Relaxed structures from a DFT study of these cases:
- bulk wurtzite Al0.86Sc0.14N; ordered alloy with zigzag chains of the rarer cation, stress-free
- bulk rock-salt TaN; stress-free
- a shorted capacitor of wurtzite Al0.86Sc0.14N (0001) between N-ended TaN(111) electrodes; 8 cation planes thick, ordered alloy with zigzag chains of the rarer cation, rock-salt TaN strained to fit the film, abrupt single-domain model

They can include metastable forms, forms that only their symmetry keeps from distorting, and reference structures, such as a clean host or a free molecule. Many lattices were held, and may come from another functional. Learned potentials proposed many of the starting structures, and made any amorphous part.

A periodic stack of film and electrode (48 Al, 84 N, 8 Sc and 21 Ta atoms), relaxed in r2SCAN+rVV10 with its third lattice vector free:
161
Lattice="8.3742 0 0 -4.2013 7.2682 0 0.3936 2.3437 29.6879" pbc="T T T"
Al 2.472 2.115 0.045
Al 4.932 4.149 0.021
Al 1.761 5.075 -0.002
Al -1.124 6.203 0.024
Al -0.624 3.217 0.212
N 5.394 1.101 1.722
N 2.516 2.311 1.916
N 4.886 4.212 1.907
N 1.812 5.192 1.854
N -0.977 6.121 1.914
N 4.01 7.231 1.912
N -0.549 3.087 2.022
Sc 1.867 0.373 2.258
Al 3.588 5.485 2.45
Al 0.713 6.62 2.437
Al 7.134 1.392 2.462
Al 4.278 2.498 2.454
Al 1.237 3.512 2.516
Al -1.711 4.518 2.504
N 7.101 1.509 4.343
N 4.266 2.45 4.35
N 3.582 5.383 4.334
N 0.721 6.61 4.343
N 1.208 3.482 4.394
N -1.742 4.555 4.388
N 1.98 0.402 4.497
Al 2.486 2.167 4.93
Al -0.581 3.158 4.937
Al 4.86 4.147 4.939
Al -1.065 6.243 4.924
Sc 4.179 7.27 4.909
Al 5.392 1.077 4.959
Al 1.825 5.179 4.955
N 2.512 2.285 6.823
N -0.546 3.108 6.839
N 4.887 4.197 6.84
N 1.847 5.21 6.843
N -1 6.135 6.818
N 5.39 1.076 6.853
N 4.098 7.262 7.047
Al 7.153 1.448 7.444
Al 4.27 2.502 7.43
Al 1.228 3.516 7.414
Al -1.703 4.503 7.414
Al 3.611 5.475 7.442
Al 0.71 6.588 7.429
Sc -2.265 7.658 7.372
N 7.094 1.548 9.322
N 4.251 2.464 9.323
N 1.2 3.474 9.32
N -1.736 4.558 9.317
N 3.586 5.367 9.319
N 0.714 6.594 9.329
N -2.195 7.676 9.517
Sc 4.161 7.278 9.821
Al 5.382 1.083 9.915
Al 2.485 2.199 9.914
Al -0.577 3.174 9.911
Al 4.872 4.147 9.912
Al 1.826 5.164 9.918
Al -1.052 6.219 9.914
N 5.382 1.08 11.822
N 2.51 2.308 11.793
N -0.544 3.119 11.814
N 4.898 4.197 11.817
N 1.848 5.206 11.812
N -0.993 6.12 11.789
N 4.076 7.261 11.953
Sc -2.283 7.656 12.259
Al 7.158 1.444 12.396
Al 4.264 2.506 12.406
Al 1.226 3.523 12.394
Al -1.701 4.509 12.4
Al 3.616 5.486 12.399
Al 0.712 6.586 12.393
N 7.113 1.55 14.283
N 4.242 2.461 14.312
N 1.198 3.474 14.301
N -1.735 4.581 14.306
N 3.603 5.379 14.287
N 0.726 6.588 14.299
N -2.192 7.673 14.353
Sc 4.205 7.287 14.817
Al 1.199 8.344 14.849
Al 2.454 2.146 14.863
Al -0.588 3.19 14.866
Al 4.876 4.147 14.88
Al 1.845 5.161 14.878
Al -1.062 6.277 14.882
N 2.426 2.214 16.751
N -0.585 3.168 16.782
N 4.91 4.146 16.806
N 1.866 5.159 16.792
N -0.987 6.234 16.766
N 1.188 8.342 16.756
N 4.04 7.253 16.921
Al 4.199 2.408 17.282
Al 1.186 3.485 17.307
Al 0.796 6.601 17.337
Al 7.108 1.51 17.352
Al 6.68 4.601 17.378
Al 3.638 5.432 17.406
Sc -2.328 7.638 17.648
N 6.361 2.327 19.249
N 0.967 3.424 19.209
N -1.559 5.46 19.241
N -0.806 8.609 19.188
N 3.823 4.679 19.276
N 1.461 6.621 19.265
N 4.569 7.638 19.478
Ta 2.006 4.764 20.236
Ta -0.33 6.767 20.293
Ta 2.792 8.027 20.29
Ta 4.393 2.698 20.353
Ta -0.797 3.85 20.439
Ta 1.692 1.808 20.473
Ta 5.052 5.868 20.47
N 5.682 4.076 21.54
N 8.059 1.992 21.638
N 2.837 3.401 21.638
N 0.52 5.362 21.624
N 3.153 6.343 21.63
N -1.986 7.213 21.61
N 0.927 8.328 21.625
Ta 0.95 3.498 22.695
Ta -0.951 8.751 22.747
Ta -1.294 5.39 22.751
Ta 6.191 2.576 22.941
Ta 4.041 4.758 22.878
Ta 4.605 7.471 22.894
Ta 1.683 6.646 23.163
N -0.313 6.999 23.864
N 4.412 2.896 24.027
N 2.171 4.844 23.976
N 2.792 8.065 24.013
N -2.64 9.087 24.026
N -0.676 3.77 24.056
N 5.392 5.911 24.099
Ta 8.165 2.037 25.219
Ta 5.81 4.145 25.176
Ta 2.886 3.387 25.441
Ta -1.764 7.188 25.471
N 4.704 7.599 26.226
N 6.494 2.521 26.326
N 4.033 4.612 26.332
N -1.228 5.573 26.328
N -0.784 8.744 26.277
N 1.065 3.475 26.432
N 1.74 6.723 26.806
Ta 1.027 8.524 27.007
Ta 3.664 6.365 27.321
Ta 0.33 4.969 27.381
N 7.63 4.025 28.878
N 4.557 4.927 28.992
N 3.897 7.567 28.975
N 1.076 8.911 28.973
N 1.515 5.669 29.149
N -1.301 6.879 29.226
Al 5.789 3.542 29.437
Sc -3.792 9.569 29.423
N 2.346 2.711 29.565
